DFT results

We ran r²SCAN on rhombohedral Au₄Mo (space group R3̄m) and found that its energy of formation is 0.14 eV/atom. When orthorhombic InAuNiPd (space group Pmmm) (-2% equibiaxial strain in (001)) is calculated with r²SCAN, the density of states within about 0.2 eV of the Fermi level is 0.272 states/eV per atom, the energy relative to the unstrained cell is 8.957 meV/atom and the mean in-plane stress, positive in tension is -4.812 GPa. We ran AM05 on tetragonal Ru₂LaSiP (space group I4mm) and found that its density of states within about 0.2 eV of the Fermi level is 0.437 states/eV per atom. When orthorhombic Cd₄SSeTe₂ (space group Pmm2) is calculated with r²SCAN, the density of states within about 0.2 eV of the Fermi level is 0.165 states/eV per atom.